{"formula": "orthorhombic Hf3PdPt2In2Al", "sg": "Amm2", "xc": "r2SCAN meta-GGA", "volume [Å³ per atom]": 19}
{"formula": "triclinic La3Fe", "sg": "P-1", "xc": "r2SCAN meta-GGA", "reflectance (450 nm) [%]": 56, "reflectance (550 nm) [%]": 56, "reflectance (633 nm) [%]": 56, "reflectance (650 nm) [%]": 56}